Calculated properties

According to DFT (r2SCAN), Te substituting for Se (next to 1 In and 3 Sn) in In3Sn3Se8 (R-3m) (1 in 16) has a density of states within about 0.4 eV of the Fermi level of 0.375 states/eV per atom.
According to BEEF-vdW, Mg substituting for Sr in SrPtPd2As (C2/m) (1 in 6) has a density of states within about 0.4 eV of the Fermi level of 0.447 states/eV per atom.
According to DFT (PBEsol), In3 Te3 Y10 (P-62m, no. 189) has a density of states within about 0.4 eV of the Fermi level of 0.811 states/eV per atom.
According to HSE06+D3, a two-dimensional crystal of S1 Se3 Sn2 (Cm, no. 8) (2L) has a cleavage energy of 0.23 J/m2.
According to hybrid DFT (HSE06), Va_Zn^0 (site 1 of 3) in Ga3 Zn3 Zr2 (Pmmm, no. 47) (32-atom host supercell) has a density of states within about 0.4 eV of the Fermi level of 0.262 states/eV per atom.
At the PBEsol+DMFT level, the Mn3 Ni1 (1 0 0) surface (I4/mmm, no. 139) (film 5.2 angstroms in thickness) shows a largest lasting moment of a d shell in the paramagnet of 3.310 μB and a largest instantaneous moment of a d shell of 3.521 μB.
At the DFT (LDA) level, a two-dimensional crystal of I1 La1 Tl1 (P-3m1, no. 164) (1L) shows a calculated band gap of 0.49 eV.
At the DFT (PBEsol) level, a film, in (10-10) orientation, of Au1 Ir2 Mg3 Y3 (thickness t ≈ 13 Å (ordered-cell indices), Sc substitution at the outermost Y sites) shows a density of states within about 0.2 eV of the Fermi level of 0.652 states/eV per atom.
According to hybrid DFT (HSE06), the Cd2 Cs2 Sn1 Te4 (0 1 0) surface (C2/m, no. 12) (film 9.3 angstroms in thickness) has a calculated smallest direct gap of 1.836 eV.
According to HISS+SOC, Cd1 Sn1 Te4 Zn2 (I-4, no. 82) has a calculated band gap of 1.05 eV.
At the r²SCAN+SOC level, La2Ir3RhGe4 (P-4m2) shows a density of states within about 0.4 eV of the Fermi level of 0.498 states/eV per atom.
According to rVV10, In_i^0 in In2 Sb2 Se1 Te5 (Cm, no. 8) (30-atom host supercell) has a density of states within about 0.4 eV of the Fermi level of 0.362 states/eV per atom.